DFT results

GaO6RuSr2 in Fm-3m, no. 225; r2SCAN; quadrupole coupling size (Ga) 0.048 MHz; highest NQR line (Ga) 0.024 MHz; field gradient Vzz (Ru) -0.145 ×10²¹ V/m²; field gradient's asymmetry (Ru) 0.00; quadrupole coupling size (Ru) 1.61 MHz; highest NQR line (Ru) 0.483 MHz
LaMg2Ru in Cmcm, no. 63; r2SCAN; quadrupole coupling size (Mg) 4.91 MHz; highest NQR line (Mg) 1.47 MHz; field gradient Vzz (Ru) 11.3 ×10²¹ V/m²; field gradient's asymmetry (Ru) 0.08; quadrupole coupling size (Ru) 126 MHz; highest NQR line (Ru) 37.7 MHz
Nb2TaZr in P4/mmm, no. 123; r2SCAN; quadrupole coupling size (Ta) 791 MHz; highest NQR line (Ta) 169 MHz; field gradient Vzz (Nb) 1.24 ×10²¹ V/m²; field gradient's asymmetry (Nb) 0.00; quadrupole coupling size (Nb) 9.58 MHz; highest NQR line (Nb) 1.60 MHz
Au4GaLa2Zn3 in P-4m2, no. 115; r2SCAN; quadrupole coupling size (Ga) 8.02 MHz; highest NQR line (Ga) 4.01 MHz
Ru3Sc2Sn5 in I-43m, no. 217; r2SCAN; quadrupole coupling size (Ru) 90.8 MHz; highest NQR line (Ru) 27.2 MHz
Ba2Zn3Sn4Ge in P-4m2; r2SCAN; quadrupole coupling size (Ge) 45.2 MHz; highest NQR line (Ge) 7.53 MHz
CaF6In2 in C2/c, no. 15; r2SCAN; quadrupole coupling size (In) 361 MHz; highest NQR line (In) 59.6 MHz
GeNaPrS4 in P2_1/m, no. 11; r2SCAN; quadrupole coupling size (Ge) 15.0 MHz; highest NQR line (Ge) 2.49 MHz
BaSb2As in C2/m; r²SCAN+rVV10; quadrupole coupling size (Sb) 595 MHz; highest NQR line (Sb) 172 MHz; field gradient Vzz (As) -16.3 ×10²¹ V/m²; field gradient's asymmetry (As) 0.05; quadrupole coupling size (As) 123 MHz; highest NQR line (As) 61.5 MHz
Bi4Ru in P4/nbm, no. 125; r²SCAN+rVV10; quadrupole coupling size (Bi) 287 MHz; highest NQR line (Bi) 46.7 MHz
IrMoNi in P2_1/m, no. 11; r2SCAN; quadrupole coupling size (Ni) 8.27 MHz; highest NQR line (Ni) 4.15 MHz
AsBBaRh3 in Cmcm, no. 63; r2SCAN; quadrupole coupling size (B) 0.135 MHz; highest NQR line (B) 0.067 MHz; field gradient Vzz (As) -13.4 ×10²¹ V/m²; field gradient's asymmetry (As) 0.01; quadrupole coupling size (As) 101 MHz; highest NQR line (As) 50.3 MHz